{"formula": "tetragonal AuK₅O₂S", "sg": "P4/mmm, No. 123", "xc": "mBJ", "remark": "doubtful", "direction-averaged hole mass m_h (harmonic mean) [m0]": 3.663}
{"formula": "orthorhombic zinc tantalate", "sg": "Imm2, No. 44", "xc": "GAM", "direction-averaged hole mass m_h (harmonic mean) [m0]": 1.724}
{"formula": "Zn2Sn2Se3Te", "sg": "Cm", "xc": "HSE06", "remark": "doubtful: it relaxed to a cell whose proportions differ from the given one's by over 8%", "direction-averaged hole mass m_h (harmonic mean) [m0]": 0.465}
{"formula": "MgAg2TiS4", "sg": "I-42m", "xc": "r2SCAN", "direction-averaged hole mass m_h (harmonic mean) [m0]": 1.994}
{"formula": "monoclinic Ca₂O₆PtSn", "sg": "C2/m, No. 12", "xc": "PBEsol", "direction-averaged hole mass m_h (harmonic mean) [m0]": 2.866, "G_Hill [GPa]": 72.51, "Hill Young's modulus E_H [GPa]": 187.6, "highest phonon frequency at q = 0 for the cell used in the calculation [cm⁻¹]": 681.4, "ΔH_mix relative to CaPtO₃ (Cmcm) and CaSnO₃ (Cmcm) [meV/atom]": 10.92, "Poisson's ratio from the Hill-averaged bulk and shear moduli": 0.294}
{"formula": "monoclinic As₂BaCaMg₂P₂Sr₂", "sg": "Cm, No. 8", "xc": "r2SCAN+D3(BJ)", "direction-averaged hole mass m_h (harmonic mean) [m0]": 0.592, "highest phonon frequency at q = 0 for the cell used in the calculation [cm⁻¹]": 338.9, "ΔH_mix relative to SrCaMgPAs (Cmc21) and SrBaMgPAs (Cmc21) [meV/atom]": 17.97}
{"formula": "Pb2Zn2SSe3", "sg": "R3m", "xc": "r2SCAN", "direction-averaged hole mass m_h (harmonic mean) [m0]": 0.588}
{"formula": "rhombohedral CdMgSe₄Zn₂", "sg": "R3m, No. 160", "xc": "N12", "direction-averaged hole mass m_h (harmonic mean) [m0]": 0.344}